When a Zn atom (bonded to 4 O and 1 H; to 4 O without the defect; 1.72 Å from the defect) at an O vacancy holding two H (charge +2; as one H on metal and a hydroxyl; the missing O was bonded to 3 Zn; nearest metals Zn at 1.8 Å, Zn at 2.2 Å, Zn at 2.5 Å, Zn at 3.2 Å and In at 3.7 Å) in amorphous InGaZnO4 (cooled at 270 K/ps) is calculated with LAK on r2SCAN geometries (remark: such values missed their lab check; a learned potential made the glass), the ⁶⁷Zn NMR quadrupolar coupling parameter C_Q is 12.6 MHz.